First-principles data

Formula & Symmetry & Case & Theory & Remark & Result \\
\hline
F-capped Si(111) with F bonded 1:1 to the top-layer Si atoms & - & N atom (bonded to 2 C, and to Si of the surface) of intact adsorbed pyridine, 0.87 nm⁻² coverage & r²SCAN on r²SCAN+rVV10 geometries & an idealized termination & ground-state partial charge on N from Bader analysis -1.51 e; q$_{Bader}$(N) with the core hole (hole charge included) -1.31 e; number of electrons gained by the adsorbate on core-hole formation from Bader analysis, which overestimates the charge transfer 0.19 \\
reaction iPr-amd* → CH3CH(CH3)NCCH3* + CH3CH(CH3)N* on Al/Cu-terminated η2-CuAl(001) (axes b < c < a) & - & iPr-amd: N,N'-diisopropylacetamidinate & rev-vdW-DF2 & - & TS C···N distance (bond cleavage) 1.95 Å; rigid-slab imaginary frequency at the first-order saddle point, given as a positive number 278 cm-1; net QTAIM charge on the adsorbate in the transition state -1.99 e; ZPE correction to E$_{a}$,fwd -0.11 eV \\
Si–Co–Si-terminated CoSi$_{2}$(111) dosed from the pristine state to 3.6 adsorbed S per nm² & - & reaction S(g) → S(surface), 1.10 nm² slab cell & rev-vdW-DF2//r²SCAN+rVV10 & not checked against measurements; a rebuilt layer, which a real surface needn't reach & average reaction energy from zero to this coverage -4.39 eV \\
aniline adsorbed on bare anatase TiO2(001) & - & coverage 0.78 per nm², intact & HSE06-D3//r²SCAN+rVV10 & the real surface's reconstruction is left out; the surface is metastable, as it has a lower form; a bond of the surface opens & binding energy to the surface (negative if bound) -2.21 eV \\
ZrSi2 & Cmcm & added Cl atom, having taken the site of one Si, which it pushed off & RPBE & not checked against measurements; a lower pair with a displaced host atom isn't counted; a host atom left its site as it relaxed & formation energy relative to the most stable Cl site in the extreme Zr-rich limit, where a native defect has zero formation energy 3.37 eV; formation energy relative to the most stable Cl site in the extreme Si-rich limit, where a native defect has zero formation energy 1.90 eV; formation energy relative to the most stable Cl site, at the midpoint of the chemical potential range 2.64 eV \\
adsorbed B$_{2}$H$_{6}$ on clean GaN(10-10) & - & molecular adsorption, coverage 1.01 nm⁻² & r²SCAN+rVV10 & not checked against measurements; at best metastable, as a reacted form is lower in r2SCAN+rVV10 & binding energy to the surface (negative if bound) -0.71 eV \\
amorphous Ga-Zn-O with Ga:Zn = 1:1 & - & O atom (bonded to 2 Ga and 1 Zn; 2.28 Å from the defect) at an O vacancy with one H 2.2 Å away (charge -1; as H on metal; the missing O was bonded to 1 Ga and 3 Zn; the metals nearest to the vacant site are Zn at 1.5 Å, Zn at 1.9 Å, Zn at 2.1 Å, Ga at 2.3 Å and Ga at 3.4 Å) & LAK on r²SCAN geometries & such values missed their lab check; a learned potential made the glass; the structure isn't a minimum in HSE06; metals trap two of the electrons & electric quadrupole coupling constant C_Q of the O-17 nucleus 4.34 MHz \\
amorphous SiO2 with 4.1 OH per nm² & - & band of the bend of OH bonded to Si (one mode per cell) at the reacting site after the step O-H* + O-SiMe2(NMe2)* → (O)2SiMe2* + HNMe2 (earlier: SiMe2(NMe2)2 binds at O-H and loses NMe2 as HNMe2), 1.5 nm² cell & DFT (PBEsol) & not checked against measurements; one small patch, and a learned potential made the glass; the product may have lower forms & IR band intensity per simulation cell (electric field along the surface normal) 63 km/mol \\